Computed values

r2SCAN meta-GGA predicts that tetragonal (P42/nmc) HfO2 with Dy on 18.8% of the cation sites and compensating vacancies on 4.69% of the O sites (stress-free, one quasi-random Hf26Dy6O61 cell) (remark: the same calculation in r2SCAN+rVV10 missed its lab check; the tetragonal cell is distorted, and is tetragonal only on average; nearer to cubic than to tetragonal) has an εr^S (static, mean) of 29.4, a smallest principal static relative permittivity, strain-clamped of 26.5, an ε2^S (static, ε1^S ≤ ε2^S ≤ ε3^S, principal values) of 27.1 and a largest eigenvalue of the static dielectric tensor at fixed strain of 34.7.

DFT (PBEsol) gives a BaTiO₃-based perovskite alloy with 1 Ga on the Ti sublattice and 1 F on the O sublattice per 8 formula units (Cm symmetry, lowest in energy of the configurations tested, zero-stress cell, axes apc ≤ bpc ≤ cpc, single domain at constant strain and 0 K) (remark: the same calculation in r2SCAN+rVV10 missed its lab check; functionals disagree over twofold along one direction; the cell is polar, so this may be a frozen ferroelectric's response) an orientationally averaged static dielectric constant of 98.3, a static κ along the a axis of 132, a static dielectric constant along b of 132 and a static k value in the c direction of 30.2.

r2SCAN+rVV10 gives polar o-ZrO₂ with 6.25% of the cations replaced by In and 1.56% of the O sites left vacant as compensation ((111) film, in-plane biaxial strain +2%, a single quasi-random Zr₃₀In₂O₆₃ configuration) (remark: not checked against measurements) an εr^S (static, mean) of 28.0, an εzz^S (static, z along the film normal) of 26.7, an ε∞ (mean) of 4.99, a static dielectric tensor component ε11 at fixed strain, with 1 along the long axis a of 21.9, a static dielectric constant along b at fixed strain of 29.1 and a static dielectric tensor component ε33 at fixed strain, with 3 along the polar axis c of 32.9.

DFT-LDA predicts that anatase (TiO₂)_8 containing 5 substitutional Zr at Ti positions (space group P2, single quasi-random configuration, referred to ideal anatase axes with a ≤ b, one domain at 0 K, cell clamped at its stress-free size and shape) (remark: the same calculation in r2SCAN+rVV10 missed its lab check) has an orientationally averaged static dielectric constant of 22.8, a static κ along the a axis of 25.4, a static dielectric constant along b of 25.4 and a static k value in the c direction of 17.8.

DFT (PBEsol) gives m-phase Hf₀.₇₅Zr₀.₂₅O₂ (P21/c), uncompensated V_O site fraction 6.25% (zero stress, one Hf₂₄Zr₈O₆₀ special quasirandom structure (SQS)) (remark: not checked against measurements) an εr^S (static, mean) of 19.7, an ε∞ (mean) of 6.09, a smallest principal static relative permittivity, strain-clamped of 16.3, an ε2^S (static, ε1^S ≤ ε2^S ≤ ε3^S, principal values) of 20.1 and a largest eigenvalue of the static dielectric tensor at fixed strain of 22.8.

DFT (PBEsol) gives polar orthorhombic (Pca21) Hf₀.₅Zr₀.₅O₂ with La on 6.25% of the cation sites and Ta on 6.25% of the cation sites ((001) film, in-plane biaxial strain -2%, a single quasi-random Hf₁₄Zr₁₄La₂Ta₂O₆₄ configuration) (remark: not checked against measurements) an εr^S (static, mean) of 24.6, an εzz^S (static, z along the film normal) of 26.2, an ε∞ (mean) of 5.39, a static dielectric tensor component ε11 at fixed strain, with 1 along the long axis a of 21.2, a static dielectric constant along b at fixed strain of 26.4 and a static dielectric tensor component ε33 at fixed strain, with 3 along the polar axis c of 26.2.

DFT-LDA predicts that monoclinic (P21/c) Hf0.5Zr0.5O2 with Gd on 12.5% of the cation sites, Ce on 6.25% of the cation sites and compensating vacancies on 3.12% of the O sites (stress-free, one quasi-random Hf13Zr13Gd4Ce2O62 cell) has an εr^S (static, mean) of 19.2, a smallest principal static relative permittivity, strain-clamped of 16.9, an ε2^S (static, ε1^S ≤ ε2^S ≤ ε3^S, principal values) of 19.6 and a largest eigenvalue of the static dielectric tensor at fixed strain of 21.1.

DFT-LDA predicts that ZrO₂ (monoclinic, P21/c) (epitaxially strained to the (011) plane of the polar phase at 0% biaxial strain, in its own lowest-energy orientation) (remark: not checked against measurements) has an εr^S (static, mean) of 23.6, a static permittivity normal to the film (at fixed strain, with its long axis at about 45° to the film's normal, its twofold axis in the film's plane and the normal within its acute angle) of 20.7, an ε∞ (mean) of 5.30, a smallest principal static relative permittivity, strain-clamped of 17.4, an ε2^S (static, ε1^S ≤ ε2^S ≤ ε3^S, principal values) of 25.0 and a largest eigenvalue of the static dielectric tensor at fixed strain of 28.3.

DFT (PBEsol) gives charge-compensated Tb-doped tetragonal ZrO₂ (P42/nmc) with Tb on 6.25% of cation sites and vacancies on 1.56% of O sites (zero stress, one Zr₃₀Tb₂O₆₃ special quasirandom structure (SQS)) (remark: the same calculation in r2SCAN+rVV10 missed its lab check) an εr^S (static, mean) of 43.6, a smallest principal static relative permittivity, strain-clamped of 22.8, an ε2^S (static, ε1^S ≤ ε2^S ≤ ε3^S, principal values) of 52.8 and a largest eigenvalue of the static dielectric tensor at fixed strain of 55.2.

r2SCAN meta-GGA predicts that the P21/c monoclinic phase of HfO₂ with La dopants on 3.12% of cation sites and Nb co-dopants on 3.12% (zero stress, one Hf₃₀LaNbO₆₄ special quasirandom structure (SQS)) has an εr^S (static, mean) of 18.6, a smallest principal static relative permittivity, strain-clamped of 15.2, an ε2^S (static, ε1^S ≤ ε2^S ≤ ε3^S, principal values) of 19.4 and a largest eigenvalue of the static dielectric tensor at fixed strain of 21.3.

r2SCAN meta-GGA predicts that Hf₀.₅Zr₀.₅O₂ (Pca2₁) doped with Sn at 6.25% of the cation sublattice ((111) film, in-plane biaxial strain 0%, a single quasi-random Hf₁₅Zr₁₅Sn₂O₆₄ configuration) (remark: not checked against measurements) has an εr^S (static, mean) of 23.7, an εzz^S (static, z along the film normal) of 23.1, an ε∞ (mean) of 4.85, a static dielectric tensor component ε11 at fixed strain, with 1 along the long axis a of 20.0, a static dielectric constant along b at fixed strain of 25.4 and a static dielectric tensor component ε33 at fixed strain, with 3 along the polar axis c of 25.6.

r2SCAN+rVV10 with PBEsol's Born charges and ε∞ gives a SrTiO₃-based perovskite alloy with 1 Y on the Ti sublattice and 1 F on the O sublattice per 4 formula units (minimum-energy configuration among those sampled, fully optimized, P1 symmetry, a ≤ b ≤ c in pseudocubic notation, monodomain, clamped-cell response at 0 K) (remark: this method missed its lab check; the cell is polar, so this may be a frozen ferroelectric's response; omits the quantum motion that keeps real SrTiO3 non-polar) an orientationally averaged static dielectric constant of 59.8, a static κ along the a axis of 116, a static dielectric constant along b of 36.2 and a static k value in the c direction of 26.9.

DFT-LDA predicts that polar orthorhombic (Pca21) Hf0.5Zr0.5O2 with Si on 6.25% of the cation sites and uncompensated vacancies on 3.12% of the O sites (stress-free, one quasi-random Hf15Zr15Si2O62 cell) (remark: not checked against measurements) has an εr^S (static, mean) of 26.5, an ε∞ (mean) of 5.62, a static dielectric tensor component ε11 at fixed strain, with 1 along the long axis a of 19.5, a static dielectric constant along b at fixed strain of 28.3 and a static dielectric tensor component ε33 at fixed strain, with 3 along the polar axis c of 31.7.

r2SCAN+rVV10 with PBEsol's Born charges and ε∞ gives the rutile modification of TiO₂ ((001) film strained to take up 50% of its lattice mismatch with RuO₂, single-domain P42/mnm phase, ideal rutile frame with a ≤ b, at 0 K and constant strain) (remark: this method missed its lab check; functionals disagree over twofold along one direction; undoped rutile TiO2 comes out much too soft) an orientationally averaged static dielectric constant of 224, a static dielectric constant perpendicular to the film of 300, a static κ along the a axis of 186, a static dielectric constant along b of 186 and a static k value in the c direction of 300.

DFT (PBEsol) predicts that Si-doped monoclinic Hf₀.₅Zr₀.₅O₂ (P21/c) with 6.25% of cation sites substituted (εxx = εyy = -1% referred to the polar phase's (001) plane, this phase's own lowest-energy orientation, one SQS realization, Hf₁₅Zr₁₅Si₂O₆₄) (remark: not checked against measurements; the monoclinic phase is strongly distorted) has an εr^S (static, mean) of 19.6, a static εzz at fixed strain, z along the film normal, the long axis along z and the twofold axis normal to z of 17.7, an ε∞ (mean) of 5.03, a smallest principal static relative permittivity, strain-clamped of 17.2, an ε2^S (static, ε1^S ≤ ε2^S ≤ ε3^S, principal values) of 18.5 and a largest eigenvalue of the static dielectric tensor at fixed strain of 23.1.

r2SCAN+rVV10 gives ZrO₂ (Pca2₁) doped with Ge at 6.25% of the cation sublattice ((001) film, in-plane biaxial strain -3%, a single quasi-random Zr₃₀Ge₂O₆₄ configuration) (remark: not checked against measurements) an εr^S (static, mean) of 23.8, an εzz^S (static, z along the film normal) of 28.9, an ε∞ (mean) of 5.03, a static dielectric tensor component ε11 at fixed strain, with 1 along the long axis a of 18.9, a static dielectric constant along b at fixed strain of 23.5 and a static dielectric tensor component ε33 at fixed strain, with 3 along the polar axis c of 28.9.